First-principles data

## Ba(NO$_3$)Cl (space group Pnma), (1 0 0) slab, top layer O, then a half layer of N, 2 O, Cl and Ba
DFT-r2SCAN results
outer atoms move out from slab middle (O): -0.31 Å

## Ba$_3$Sc$_2$Cr$_2$As$_2$O$_5$ (space group I4/mmm), (1 0 3) slab, top layer a half layer of Ba, then As
DFT-r2SCAN results
outer atoms move out from slab middle (Ba): -0.30 Å

## BaMnP$_2$O$_7$ (space group P2$_1$/c), (0 1 1) slab, top layer Ba, then O, Mn and O
r2SCAN+U results
outer atoms move out from slab middle (Ba): -0.43 Å

## tetragonal TiSnO$_3$, (1 0 0) slab, top layer a half layer of SnO, then TiO$_2$
DFT-r2SCAN results
outer atoms move out from slab middle (Sn): -0.10 Å
outer atoms move out from slab middle (O): -0.18 Å